Computed values

We ran r2SCAN-D4//ωB97X-D3(BJ) (ωB97X-V for some structures) on the gas-phase oxidative addition Ru(PhEt) + SiH2Cl2 → RuH(SiHCl2)(PhEt) (PhEt: ethylbenzene) (remark: the same calculation in ωB97M-V missed its lab check on transition metals' reaction enthalpies) and found that its reaction enthalpy at 298 K is -275.6 kJ/mol.
When the bimolecular gas-phase exchange NbCl5 + SiH2I2 → NbCl4I + SiH2ClI is calculated with ωB97M-V//ωB97X-D3(BJ) (remark: not checked against measurements), the reaction enthalpy at 298 K is -5.1 kJ/mol, the Gibbs energy of reaction at 100 °C and 1 bar is -10.5 kJ/mol, the Gibbs energy of reaction at 200 °C and 1 bar is -11.9 kJ/mol, the Gibbs energy of reaction at 300 °C and 1 bar is -13.3 kJ/mol and the Gibbs energy of reaction at 400 °C and 1 bar is -14.7 kJ/mol.
When the gas-phase reaction Ru(EtCp)Me(CO)2 + H2 → RuHMe(CO)2 + EtCpH is calculated with ωB97M(2)//PBE0-D3(BJ) (remark: not checked against measurements; far from the other functionals), the reaction enthalpy at 298 K is 264.7 kJ/mol.
We ran r2SCAN-D4//PBE0-D3(BJ) on the gas-phase reaction Rh(acac)(cod) + H2 → RhH(cod) + Hacac (acac: acetylacetonato, cod: 1,5-cyclooctadiene) (remark: not checked against measurements) and found that its reaction enthalpy at 298 K is 183.6 kJ/mol.
When the gas-phase reaction CH3CH2OH + cyclo[CH2SiH2CH2SiH2] → CH3CH2OSiH2CH2SiH2CH3 (second reactant: a molecular model of a carbosilane ring of two Si; surface modeled: a low-k organosilicate) is calculated with r2SCAN-D4//ωB97X-D3(BJ) (remark: not checked against measurements), the reaction enthalpy at 298 K is -182.3 kJ/mol.
We ran r2SCAN+rVV10//PBE0-D3(BJ) on the gas-phase reaction PtF6 → PtF5 + F (remark: not checked against measurements; spin-orbit coupling is treated only roughly) and found that its reaction enthalpy at 298 K is 275.6 kJ/mol.
When the gas-phase protolysis Ru(EtCp)2 + HI → Ru(EtCp)I + EtCpH (EtCpH: 1-ethylcyclopentadiene) is calculated with ωB97M-V//ωB97X-D3(BJ) (remark: this method missed its lab check on transition metals' reaction enthalpies), the reaction enthalpy at 298 K is 174.2 kJ/mol, the Gibbs energy of reaction at 100 °C and 1 bar is 145.6 kJ/mol, the Gibbs energy of reaction at 200 °C and 1 bar is 138.3 kJ/mol, the Gibbs energy of reaction at 300 °C and 1 bar is 131.2 kJ/mol and the Gibbs energy of reaction at 400 °C and 1 bar is 124.3 kJ/mol.
We ran r2SCAN-D4//PBE0-D3(BJ) on the gas-phase reaction AlMe2Cl + NH3 → AlMeCl(NH2) + CH4 (remark: not checked against measurements) and found that its reaction enthalpy at 298 K is -97.8 kJ/mol.
We ran r2SCAN-D4//PBE0-D3(BJ) on the gas-phase reaction SeH(nPr) → SeH2 + propene (remark: not checked against measurements) and found that its reaction enthalpy at 298 K is 77.8 kJ/mol.
When the gas-phase reaction Al(CH3CH(CH2)CH3)3 → Al(CH3CH(CH2)CH3)2(CH3CHCH2) + CH3 is calculated with RPBE//PBE0-D3(BJ) (remark: not checked against measurements), the reaction enthalpy at 298 K is 269.2 kJ/mol.
When the gas-phase reaction Ru(acac)2(CO)2 → Ru(acac)2(CO) + CO (acac: acetylacetonate) is calculated with optB88-vdW//PBE0-D3(BJ) (remark: the same calculation in ωB97M-V missed its lab check), the reaction enthalpy at 298 K is 191.1 kJ/mol.
We ran r2SCAN-D4//PBE0-D3(BJ) on the gas-phase reaction Ti(NHMe)(OMe)3 → TiH(OMe)3 + HN=CH2 (remark: not checked against measurements) and found that its reaction enthalpy at 298 K is 206.4 kJ/mol.
When the bimolecular gas-phase exchange RhCl3 + AlI3 → RhCl2I + AlClI2 is calculated with ωB97M-V//ωB97X-D3(BJ) (remark: not checked against measurements; a ground state's spin is unsure), the reaction enthalpy at 298 K is -61.2 kJ/mol, the Gibbs energy of reaction at 100 °C and 1 bar is -70.0 kJ/mol, the Gibbs energy of reaction at 200 °C and 1 bar is -72.5 kJ/mol, the Gibbs energy of reaction at 300 °C and 1 bar is -75.1 kJ/mol and the Gibbs energy of reaction at 400 °C and 1 bar is -77.7 kJ/mol.
We ran PW6B95-D3(BJ)//ωB97X-D3(BJ) on the gas-phase reaction MoOCl4 + cyclo[OSiH2OSiH2OSiH2] → MoO(OSiH2OSiH2OSiH2Cl)Cl3 (second reactant: a molecular model of a siloxane ring of three Si; surface modeled: silica) (remark: not checked against measurements; the new group bends back onto the metal, which a surface may not allow) and found that its reaction enthalpy at 298 K is -47.6 kJ/mol.
We ran ωB97M(2)//PBE0-D3(BJ) on the gas-phase reaction Sb(vinyl)3 → SbH(vinyl)2 + C2H2 (remark: not checked against measurements) and found that its reaction enthalpy at 298 K is 156.8 kJ/mol.
We ran PBE0-D3(BJ) on the gas-phase reaction cyclo[C(CH3)CH2CH2CH2CH2CH] → cyclo[C(CH3)CCHCH2CH2CH2] + H2 (remark: not checked against measurements) and found that its reaction enthalpy at 298 K is 304.5 kJ/mol and its reaction entropy at 298 K and 1 bar is 132 J/(mol K).
We ran CCSD(T)//ωB97X-D3(BJ) on the gas-phase protolysis TiI4 + N2H4 → Ti(NH2NH)I3 + HI (remark: the same calculation in ωB97M-V missed its lab check on transition metals' reaction enthalpies) and found that its reaction enthalpy at 298 K is -4.5 kJ/mol.
We ran ωB97M-V//ωB97X-D3(BJ) on the gas-phase ligand exchange TiCl4 + Al(CH3)3 → Ti(CH3)Cl3 + Al(CH3)2Cl (remark: not checked against measurements) and found that its reaction enthalpy at 298 K is -26.0 kJ/mol, its Gibbs energy of reaction at 100 °C and 1 bar is -33.2 kJ/mol, its Gibbs energy of reaction at 200 °C and 1 bar is -35.5 kJ/mol, its Gibbs energy of reaction at 300 °C and 1 bar is -38.0 kJ/mol and its Gibbs energy of reaction at 400 °C and 1 bar is -40.6 kJ/mol.
When the gas-phase reaction GeCl3(O2CH) → GeHCl3 + CO2 is calculated with r2SCAN-D4//PBE0-D3(BJ) (remark: not checked against measurements), the reaction enthalpy at 298 K is -5.2 kJ/mol.
We ran r2SCAN-D4//PBE0-D3(BJ) on the gas-phase reaction TaCl5 + H2 → TaHCl4 + HCl (remark: not checked against measurements) and found that its reaction enthalpy at 298 K is 118.8 kJ/mol.
We ran ωB97M-V//ωB97X-D3(BJ) on the bimolecular gas-phase exchange Co(CH2CHCH2)(CO)3 + SiH2Cl2 → CoH(CO)3 + SiHCl2CH2CHCH2 (remark: not checked against measurements) and found that its reaction enthalpy at 298 K is 46.5 kJ/mol, its Gibbs energy of reaction at 100 °C and 1 bar is 33.5 kJ/mol, its Gibbs energy of reaction at 200 °C and 1 bar is 30.2 kJ/mol, its Gibbs energy of reaction at 300 °C and 1 bar is 27.0 kJ/mol and its Gibbs energy of reaction at 400 °C and 1 bar is 23.7 kJ/mol.
When the gas-phase reaction Ru(PhEt)(chd) → Ru(chd) + PhEt (PhEt: ethylbenzene, chd: 1,3-cyclohexadiene) is calculated with CCSD(T)//PBE0-D3(BJ) (remark: not checked against measurements), the reaction enthalpy at 298 K is 339.4 kJ/mol.
When the gas-phase reaction CH2NCCH → CH2N + CHC is calculated with r2SCAN-D4//PBE0-D3(BJ) (remark: not checked against measurements), the reaction enthalpy at 298 K is 437.9 kJ/mol.
When the silylation channel of the gas-phase Pt(CH2CHCH2)2 + Si2H6 reaction leading to Pt(CH2CHCH2)(SiH3) + SiH3CH2CHCH2 is calculated with PBE0-D3(BJ)//ωB97X-D3(BJ) (remark: not checked against measurements), the reaction enthalpy at 298 K is 64.1 kJ/mol.
When the gas-phase reaction Sc(OEt)3 + NH3 → Sc(NH2)(OEt)2 + EtOH is calculated with ωB97M(2)//PBE0-D3(BJ) (remark: not checked against measurements), the reaction enthalpy at 298 K is 76.1 kJ/mol.
We ran CCSD(T)//ωB97X-D3(BJ) on the bimolecular gas-phase exchange MoOCl4 + Si2H6 → MoH(O)Cl3 + SiH3SiH2Cl (remark: not checked against measurements) and found that its reaction enthalpy at 298 K is -35.1 kJ/mol.
When the gas-phase abstraction Ir(EtCp)(cod) + H → Ir(cyclo[CH2CH2CHCHCH2CHCHCH])(EtCp) + H2 (cod: 1,5-cyclooctadiene) is calculated with PBE0-D3(BJ)//ωB97X-D3(BJ) (remark: the same calculation in ωB97M-V missed its lab check on transition metals' reaction enthalpies), the reaction enthalpy at 298 K is -47.5 kJ/mol.
When the gas-phase reaction SiCl3OCH3 → SiHCl3 + HCHO is calculated with CCSD(T)//PBE0-D3(BJ), the reaction enthalpy at 298 K is 197.0 kJ/mol.
We ran CCSD(T)//PBE0-D3(BJ) on the gas-phase reaction CdMe2 + HF → CdMeF + CH4 (remark: not checked against measurements) and found that its reaction enthalpy at 298 K is -75.8 kJ/mol.
We ran PBE0-D3(BJ)//ωB97X-D3(BJ) on the bimolecular gas-phase exchange MoOF4 + SiH2Cl2 → MoOClF3 + SiH2ClF (remark: not checked against measurements) and found that its reaction enthalpy at 298 K is -23.8 kJ/mol.
When the gas-phase oxidative addition Rh(MeCp) + H2 → RhH2(MeCp) is calculated with r2SCAN-D4//ωB97X-D3(BJ) (remark: the same calculation in ωB97M-V missed its lab check on transition metals' reaction enthalpies), the reaction enthalpy at 298 K is -153.9 kJ/mol.
We ran ωB97M-V//ωB97X-D3(BJ) on the bimolecular gas-phase exchange InF3 + Zn(C2H5)2 → In(C2H5)F2 + Zn(C2H5)F (remark: not checked against measurements) and found that its reaction enthalpy at 298 K is -84.4 kJ/mol, its Gibbs energy of reaction at 100 °C and 1 bar is -86.4 kJ/mol, its Gibbs energy of reaction at 200 °C and 1 bar is -86.9 kJ/mol, its Gibbs energy of reaction at 300 °C and 1 bar is -87.4 kJ/mol and its Gibbs energy of reaction at 400 °C and 1 bar is -87.9 kJ/mol.